Simulation summary

| Compound | Theory | Shortest bond from adsorbate C to surface Ir [Å] | Longest C-C bond length within the adsorbate [Å] |
|---|---|---|---|
| cyclo[C(CH3)CH2CH2CHCH] surface species on iridium (111) | rev-vdW-DF2 | 2.13 | 1.54 |